Simulation summary

Calculations on a Zn atom (neighbours O at 1.96, 2.01, 2.07, 2.15 and 2.16 Å; nearest metal Ga at 2.71 Å; 2.9 Å from the defect) at interstitial H (charge +1; as a hydroxyl; nearest metals In at 2.6 Å, Zn at 2.6 Å, In at 2.6 Å, Ga at 2.7 Å and Zn at 2.9 Å) in amorphous InGaZnO<sub>4</sub> quenched at 3 K/ps with HSE06 ΔSCF on r²SCAN geometries (remark: not checked against measurements; a learned potential made the glass; includes a lasting rearrangement of the glass; without the cell's charged background, about 0.2 eV higher per unit of positive charge) yield a Zn 2p binding energy relative to the average for zinc in the defect-free film of -0.19 eV.